Calculations on grain boundary diffusion of Ta along the Σ3(111)[11̄0] symmetric tilt boundary of fcc Rh with r²SCAN (remark: this method missed its lab check) yield a relative stability of substitutional Ta (energy above the lowest-energy Ta state there) of 0.00 eV and a substitutional tantalum–rhodium vacancy pair energy relative to the most stable tantalum state there of 1.41 eV.
Calculations on the gas-phase dissociative electron attachment e⁻ + LaEt2(OH) → LaEt2 + OH⁻ with ωB97M-V//ωB97X-D3(BJ) (remark: not checked against measurements) yield a reaction threshold energy from thermochemistry at 0 K of 3.77 eV.
Calculations on Au on In's site in zinc-blende InAs (space group F-43m) (neutral, 2 unpaired electrons) with r2SCAN + T-matrix and Boltzmann transport (remark: this method missed its lab check; leaves out scattering by the defect's spin or reorientation; the host's gap nearly or wholly closes in this functional; sensitive to a small gap between the defect's levels) yield a concentration of defects at which the phonon thermal conductivity at 300 K falls by 10% of 1.7e+18 cm^-3 and a concentration of defects at which the phonon thermal conductivity at 300 K falls by 50% of 4.2e+19 cm^-3.
Calculations on Mo(N(CH3)2)4 adsorbed on Si-terminated tetragonal MoSi2(112) precovered with 1.2 N(CH3)2 per nm² (1.65 nm² cell) with optB88-vdW//rev-vdW-DF2 (remark: the same calculation in rev-vdW-DF2 missed its lab check on clean surfaces) yield a ΔE_ads (negative for stable adsorption) of -3.32 eV.
Calculations on the gas-phase dissociative ionization e⁻ + MnCp(C2H4)(CO)2 → Mn(C2H4)(CO)2 + Cp⁺ + 2 e⁻ with ωB97M-V//ωB97X-D3(BJ) (remark: not checked against measurements; the double hybrid and the other functionals disagree) yield a reaction threshold energy from thermochemistry at 0 K of 11.99 eV.
With GGA-PBEsol, we obtain for the band of the wag of NH2 bonded to two Si (mixed with the twist of NH2 bonded to two Si; one mode per cell) at the reacting site before the step N-MoCl4* + NH3 → N-MoCl3(NH2)* + HCl (earlier: MoCl5 binds at N-H and loses Cl as HCl; one surface proton had also moved) on β-Si3N4(0001) with 6.0 NH2 and 6.0 NH per nm² (1.5 nm² cell) (remark: not checked against measurements) an I_IR per cell (E ⊥ surface) of 12 km/mol.
With r2SCAN+rVV10, we obtain for SnS-type Si₂SeTe monolayer, SiSe side up and SiTe side down (uniform polarization reversal at fixed lattice, s is the path length over all atoms) (remark: not checked against measurements; the gap closes away from the polar form, so it's sensitive to the k-mesh) a relative energy at path length s = 1.14 Å (initial state taken as zero) of 165.9 meV per 4-atom cell, a relative energy at path length s = 1.29 Å (initial state taken as zero) of 54.4 meV per 4-atom cell and a relative energy at path length s = 1.47 Å (initial state taken as zero) of 0.0 meV per 4-atom cell.
With optB86b-vdW, we obtain for MoS₂, 6 layers, stacked AbA BcB CaC BcB CaC AbA (sites lettered from the bottom, anions in capitals) (remark: not checked against measurements) a ΔV (electrostatic potential averaged over atomic sites, layer 2 − layer 1, counted from the bottom) of -50.2 mV, a ΔV (electrostatic potential averaged over atomic sites, layer 3 − layer 2, counted from the bottom) of -57.7 mV, a ΔV (electrostatic potential averaged over atomic sites, layer 4 − layer 3, counted from the bottom) of 56.7 mV, a ΔV (electrostatic potential averaged over atomic sites, layer 5 − layer 4, counted from the bottom) of -58.4 mV and a ΔV (electrostatic potential averaged over atomic sites, layer 6 − layer 5, counted from the bottom) of -66.5 mV.